r2SCAN meta-GGA gives v_Al^0 in D03-type V3Al (32-atom host supercell) (remark: doubtful: the average over energy may be far from the value at the Fermi level itself, and can even change the other way) a near-Fermi-level density of states (DOS, window half-width ≈ 0.4 eV) of 1.061 states/eV per atom.